Calculated properties

Ba₆N₂AsP [Fm-3m, No. 225]
functional: r2SCAN meta-GGA
remark: doubtful: the cell and its end members may not have kept one structure
ΔH_mix relative to Ba₃NAs (Pm-3m) and Ba₃NP (Pm-3m): 0.437 meV atom⁻¹